Compound	Symmetry	Case	Theory	Remark	Result
In2Ga3PSb4	Cm	neutral Sb vacancy (next to 3 Ga and 1 In), 30-atom cell	revTPSS	doubtful: the moment doesn't fit the electron count, so bands are partly filled on this k-mesh	theoretical occupied-unoccupied gap 0.000 eV
monoclinic AgH3NBr	#11	(0 1 0) facet, 11.8-Å-thick slab	rev-vdW-DF2	-	conduction band minimum below the vacuum level 2.97 eV
HfZrV4	F-43m	Ti substituting for Hf, 1 in 4	HSE06	doubtful: the cells may differ in a second way, such as a distortion that only some of them made, so their differences needn't come from the stated change	density of electronic states g(E) within roughly 0.4 eV on either side of the Fermi level 1.406 states/eV per atom
tetragonal NiCoSrP2	#119	-	PBEsol+DMFT	-	largest local d moment surviving at long times in the paramagnet 0.306 μB; instantaneous d-shell moment (maximum over sites) 1.411 μB; effective mass enhancement 1.330